DFT results

HSE06 ΔSCF on r2SCAN geometries run on amorphous In-Zn oxide (In:Zn = 1:3), Zn atom (neighbours O at 1.94, 1.96 and 2.00 Å; H at 1.62 Å; nearest metal Zn at 3.11 Å; 1.62 Å from the defect) at interstitial H (charge -1; as H on metal; nearest metals Zn at 1.6 Å, Zn at 1.9 Å, In at 2.2 Å, Zn at 3.0 Å and Zn at 3.1 Å) (remark: not checked against measurements; a learned potential made the glass; usually not the lowest form at this charge; without the cell's charged background, about 0.2 eV higher per unit of positive charge) finished: Zn 2p XPS binding energy shift vs. the mean over Zn atoms in the defect-free film = -0.01 eV